Simulation summary

* tetragonal GaNiZr₄ [P4/mcc]: DFT-PBEsol atomic volume 18.8 Å^3/atom